Relaxed structures from a DFT study of the reaction Ga(C2H5)3(g) → Ga(C2H5)2* + C2H5* (dissociative adsorption; Ga(C2H5)2 goes to the Si rest atom and C2H5 to the Si adatom) at an adatom and the nearest rest atom (bare Si and bare Si) on clean Si(111)-2×2 with adatoms

They can include metastable forms and reference structures, such as a clean host or a free molecule. Learned potentials proposed many of the starting structures, and made any amorphous part.

A slab (C6GaH27Si99), relaxed in r2SCAN+rVV10 with the first 36 atoms held:
133
Lattice="13.3149 0 0 6.6575 11.5311 0 0 0 30" pbc="T T F"
H 0 0 6
H 6.657 0 6
H 3.329 1.922 6
H 9.986 1.922 6
H 6.658 3.844 6
H 13.315 3.844 6
H 3.329 5.766 6
H 9.986 5.766 6
H 6.657 7.687 6
H 13.315 7.687 6
H 9.986 9.609 6
H 16.644 9.609 6
Si 0 0 7.49
Si 6.657 0 7.49
Si 3.329 1.922 7.49
Si 9.986 1.922 7.49
Si 6.658 3.844 7.49
Si 13.315 3.844 7.49
Si 3.329 5.766 7.49
Si 9.986 5.766 7.49
Si 6.657 7.687 7.49
Si 13.315 7.687 7.49
Si 9.986 9.609 7.49
Si 16.644 9.609 7.49
Si 2.219 0 8.275
Si 8.877 0 8.275
Si 5.548 1.922 8.275
Si 12.205 1.922 8.275
Si 2.219 3.844 8.275
Si 8.877 3.844 8.275
Si 5.548 5.766 8.275
Si 12.205 5.766 8.275
Si 8.877 7.687 8.275
Si 15.534 7.687 8.275
Si 5.548 9.609 8.275
Si 12.205 9.609 8.275
Si 2.214 0.006 10.637
Si 5.548 1.922 10.588
Si 12.212 1.922 10.638
Si 15.529 3.838 10.637
Si 8.874 3.851 10.637
Si 5.555 5.767 10.637
Si 12.205 5.766 10.587
Si 8.873 7.681 10.638
Si 15.53 7.694 10.638
Si 5.548 9.609 10.588
Si 12.213 9.608 10.637
Si 15.531 11.524 10.637
Si 4.45 0.02 11.391
Si 7.744 1.922 11.391
Si 4.45 3.824 11.391
Si 11.109 3.866 11.396
Si 14.398 5.766 11.396
Si 4.45 7.709 11.394
Si 11.108 7.665 11.395
Si 7.742 9.609 11.394
Si 17.766 11.51 11.394
Si 1.109 1.922 11.461
Si 7.767 5.766 11.461
Si 14.424 9.609 11.461
Si 4.473 0.062 13.743
Si 7.696 1.923 13.743
Si 4.473 3.782 13.742
Si 11.135 3.912 13.749
Si 14.345 5.767 13.749
Si 11.134 7.619 13.749
Si 4.476 7.755 13.747
Si 7.689 9.61 13.747
Si 17.792 11.464 13.747
Si 14.42 1.923 13.837
Si 7.769 5.769 13.837
Si 14.425 9.607 13.837
Si 9.991 1.923 14.174
Si 16.64 5.769 14.174
Si 9.985 9.604 14.174
Si 3.322 1.923 14.644
Si 6.66 3.85 14.644
Si 13.317 11.526 14.644
Si 0.002 0.006 14.659
Si 13.319 3.839 14.664
Si 9.979 5.765 14.664
Si 6.66 7.683 14.659
Si 13.317 7.694 14.664
Si 16.637 9.609 14.659
Si 9.993 1.93 16.445
Si 16.633 5.776 16.445
Si 9.982 9.604 16.445
Si 6.608 0.088 17.042
Si 3.427 1.924 17.041
Si 6.604 3.76 17.041
Si 13.241 3.974 17.069
Si 10.133 5.767 17.068
Si 13.237 7.562 17.069
Si 6.583 7.82 17.062
Si 16.792 9.61 17.062
Si 19.893 11.405 17.062
Si 8.948 0.101 17.572
Si 12.097 1.924 17.579
Si 8.942 3.744 17.587
Si 15.588 3.956 17.587
Si 5.424 5.781 17.571
Si 15.585 7.598 17.579
Si 8.929 7.781 17.578
Si 12.081 9.604 17.587
Si 8.923 11.422 17.572
Si 5.547 1.924 18.056
Si 12.204 5.767 18.188
Si 18.862 9.611 18.185
Si 9.98 1.912 18.864
Si 3.341 5.769 18.864
Si 9.976 9.621 18.863
H 2.466 1.761 19.889
H 6.947 4.673 19.89
H 13.881 10.873 19.894
H 8.109 1.658 20.567
Ga 5.546 1.927 20.61
H 4.499 4.282 20.567
H 10.687 11.374 20.571
C 2.624 1.468 20.934
C 6.608 4.69 20.933
C 14.065 11.16 20.936
C 3.974 0.791 21.13
C 7.318 1.137 21.129
C 5.347 3.858 21.128
H 1.776 0.836 21.222
H 6.482 5.742 21.214
H 15.04 10.743 21.217
H 2.557 2.388 21.52
H 7.436 4.292 21.527
H 13.308 10.642 21.531
H 4.109 0.518 22.184
H 7.489 1.393 22.182
H 5.041 3.878 22.181

A slab (C6GaH27Si99), relaxed in r2SCAN+rVV10 with the first 36 atoms held:
133
Lattice="13.3149 0 0 6.6575 11.5311 0 0 0 30" pbc="T T F"
H 0 0 6
H 6.657 0 6
H 3.329 1.922 6
H 9.986 1.922 6
H 6.658 3.844 6
H 13.315 3.844 6
H 3.329 5.766 6
H 9.986 5.766 6
H 6.657 7.687 6
H 13.315 7.687 6
H 9.986 9.609 6
H 16.644 9.609 6
Si 0 0 7.49
Si 6.657 0 7.49
Si 3.329 1.922 7.49
Si 9.986 1.922 7.49
Si 6.658 3.844 7.49
Si 13.315 3.844 7.49
Si 3.329 5.766 7.49
Si 9.986 5.766 7.49
Si 6.657 7.687 7.49
Si 13.315 7.687 7.49
Si 9.986 9.609 7.49
Si 16.644 9.609 7.49
Si 2.219 0 8.275
Si 8.877 0 8.275
Si 5.548 1.922 8.275
Si 12.205 1.922 8.275
Si 2.219 3.844 8.275
Si 8.877 3.844 8.275
Si 5.548 5.766 8.275
Si 12.205 5.766 8.275
Si 8.877 7.687 8.275
Si 15.534 7.687 8.275
Si 5.548 9.609 8.275
Si 12.205 9.609 8.275
Si 2.214 0.006 10.637
Si 5.548 1.922 10.588
Si 12.213 1.922 10.638
Si 2.215 3.837 10.637
Si 8.874 3.851 10.637
Si 5.555 5.767 10.637
Si 12.206 5.766 10.588
Si 8.873 7.681 10.638
Si 15.531 7.693 10.637
Si 5.548 9.609 10.587
Si 12.213 9.609 10.637
Si 15.532 11.524 10.637
Si 4.45 0.02 11.391
Si 7.744 1.922 11.393
Si 4.45 3.823 11.393
Si 11.109 3.865 11.395
Si 14.4 5.765 11.395
Si 4.451 7.709 11.396
Si 11.108 7.666 11.394
Si 7.741 9.609 11.395
Si 17.767 11.508 11.395
Si 1.109 1.921 11.461
Si 7.767 5.765 11.46
Si 14.425 9.608 11.458
Si 4.473 0.062 13.743
Si 7.698 1.923 13.744
Si 4.474 3.782 13.745
Si 11.135 3.91 13.747
Si 14.347 5.765 13.748
Si 11.134 7.621 13.746
Si 17.791 7.756 13.749
Si 7.687 9.61 13.748
Si 17.794 11.463 13.747
Si 14.42 1.922 13.837
Si 7.768 5.769 13.837
Si 14.428 9.605 13.834
Si 9.994 1.92 14.175
Si 16.642 5.77 14.175
Si 9.982 9.605 14.172
Si 3.322 1.922 14.645
Si 6.661 3.851 14.647
Si 13.32 11.524 14.639
Si 0.003 0.006 14.664
Si 13.317 3.838 14.661
Si 9.981 5.766 14.658
Si 6.66 7.682 14.662
Si 13.318 7.692 14.658
Si 16.637 9.611 14.663
Si 9.988 1.925 16.445
Si 16.64 5.776 16.447
Si 9.974 9.61 16.443
Si 6.61 0.078 17.034
Si 3.424 1.924 17.044
Si 6.609 3.763 17.047
Si 13.237 3.97 17.065
Si 10.135 5.77 17.059
Si 13.24 7.558 17.06
Si 6.582 7.816 17.067
Si 16.79 9.614 17.068
Si 19.894 11.407 17.07
Si 8.944 0.105 17.587
Si 12.09 1.924 17.584
Si 8.947 3.748 17.576
Si 15.583 3.957 17.577
Si 5.423 5.776 17.59
Si 15.586 7.598 17.578
Si 8.929 7.782 17.575
Si 12.08 9.595 17.569
Si 8.926 11.423 17.59
Si 5.552 1.915 18.037
Si 12.204 5.767 18.182
Si 18.861 9.61 18.186
Si 9.969 1.939 18.871
Si 16.635 5.76 18.867
Si 9.997 9.608 18.863
H 13.57 10.65 19.926
H 2.561 2.133 19.965
H 4.186 4.048 20.536
H 11.104 11.144 20.533
Ga 5.616 1.905 20.573
H 8.168 1.742 20.728
H 7.729 3.453 20.677
C 2.747 2.474 20.991
C 13.179 10.624 20.951
C 7.464 2.49 21.124
C 4.119 3.123 21.129
C 11.96 11.522 21.114
H 12.98 9.573 21.193
H 1.922 3.143 21.262
H 2.668 1.588 21.625
H 13.998 10.954 21.596
H 4.291 3.423 22.169
H 11.628 11.523 22.159
C 7.548 2.558 22.647
H 8.547 2.827 23.005
H 6.855 3.304 23.044
H 7.285 1.601 23.106

A slab (C6GaH27Si99), relaxed in r2SCAN+rVV10 with the first 36 atoms held:
133
Lattice="13.3149 0 0 6.6575 11.5311 0 0 0 30" pbc="T T F"
H 0 0 6
H 6.657 0 6
H 3.329 1.922 6
H 9.986 1.922 6
H 6.658 3.844 6
H 13.315 3.844 6
H 3.329 5.766 6
H 9.986 5.766 6
H 6.657 7.687 6
H 13.315 7.687 6
H 9.986 9.609 6
H 16.644 9.609 6
Si 0 0 7.49
Si 6.657 0 7.49
Si 3.329 1.922 7.49
Si 9.986 1.922 7.49
Si 6.658 3.844 7.49
Si 13.315 3.844 7.49
Si 3.329 5.766 7.49
Si 9.986 5.766 7.49
Si 6.657 7.687 7.49
Si 13.315 7.687 7.49
Si 9.986 9.609 7.49
Si 16.644 9.609 7.49
Si 2.219 0 8.275
Si 8.877 0 8.275
Si 5.548 1.922 8.275
Si 12.205 1.922 8.275
Si 2.219 3.844 8.275
Si 8.877 3.844 8.275
Si 5.548 5.766 8.275
Si 12.205 5.766 8.275
Si 8.877 7.687 8.275
Si 15.534 7.687 8.275
Si 5.548 9.609 8.275
Si 12.205 9.609 8.275
Si 2.214 0.006 10.637
Si 5.547 1.922 10.588
Si 12.212 1.923 10.638
Si 15.529 3.838 10.637
Si 8.874 3.851 10.637
Si 5.555 5.766 10.637
Si 12.206 5.766 10.587
Si 8.873 7.681 10.638
Si 15.531 7.693 10.637
Si 5.547 9.609 10.588
Si 12.212 9.608 10.637
Si 15.531 11.524 10.637
Si 4.449 0.021 11.392
Si 7.743 1.923 11.391
Si 4.45 3.824 11.393
Si 11.109 3.866 11.396
Si 14.399 5.766 11.396
Si 4.451 7.709 11.396
Si 11.108 7.664 11.395
Si 7.741 9.609 11.395
Si 17.765 11.51 11.394
Si 1.109 1.922 11.461
Si 7.767 5.766 11.461
Si 14.425 9.608 11.458
Si 4.471 0.061 13.744
Si 7.695 1.923 13.742
Si 4.473 3.782 13.745
Si 11.135 3.913 13.749
Si 14.345 5.767 13.749
Si 11.134 7.618 13.747
Si 4.477 7.755 13.749
Si 7.689 9.609 13.747
Si 17.791 11.465 13.746
Si 14.42 1.923 13.837
Si 7.769 5.77 13.837
Si 14.426 9.605 13.833
Si 9.991 1.923 14.173
Si 16.64 5.77 14.176
Si 9.984 9.602 14.174
Si 3.321 1.923 14.647
Si 6.66 3.85 14.645
Si 13.318 11.524 14.637
Si 13.317 0.006 14.658
Si 13.318 3.839 14.663
Si 9.979 5.766 14.665
Si 6.661 7.683 14.661
Si 13.317 7.695 14.663
Si 16.637 9.61 14.658
Si 9.992 1.934 16.444
Si 16.635 5.776 16.448
Si 9.982 9.61 16.444
Si 6.613 0.081 17.032
Si 3.424 1.925 17.047
Si 6.608 3.763 17.044
Si 13.241 3.975 17.068
Si 10.133 5.772 17.07
Si 13.237 7.564 17.068
Si 6.587 7.82 17.065
Si 16.792 9.611 17.061
Si 19.894 11.406 17.06
Si 8.951 0.103 17.57
Si 12.096 1.925 17.576
Si 8.945 3.749 17.59
Si 15.587 3.958 17.591
Si 5.426 5.781 17.577
Si 15.585 7.599 17.579
Si 8.933 7.791 17.584
Si 12.08 9.605 17.586
Si 8.924 11.423 17.574
Si 5.552 1.915 18.038
Si 12.205 5.768 18.186
Si 18.862 9.612 18.182
Si 9.979 1.913 18.863
Si 3.339 5.771 18.867
Si 9.981 9.636 18.871
H 13.955 10.858 19.916
H 6.842 4.607 19.964
H 3.124 0.792 20.637
H 8.095 1.7 20.552
Ga 5.526 1.841 20.575
H 4.377 4.147 20.558
H 11.042 11.085 20.698
C 14.155 11.173 20.948
C 6.462 4.613 20.993
C 4.082 0.535 21.099
C 7.334 1.146 21.123
C 5.219 3.744 21.141
H 15.157 10.812 21.207
H 6.293 5.661 21.267
H 7.277 4.242 21.62
H 13.444 10.625 21.574
H 7.493 1.424 22.171
H 4.884 3.738 22.185
C 3.953 0.479 22.619
H 3.654 1.45 23.023
H 9.865 11.282 22.955
H 4.902 0.213 23.092
